LDA predicts that Pb2Bi2S5 (P-3m1) (P-3m1 order with 0% unlike pairs) (remark: doubtful: it includes the strain energy of another functional's geometry) has an energy relative to the P-3m1 ordering with 29% unlike pairs of 114.6 meV atom⁻¹.
rev-vdW-DF2 predicts that Sn2As2Se5 (P3m1, No. 156) has an energy relative to the P-3m1 ordering with 29% unlike pairs of 1.085 meV atom⁻¹.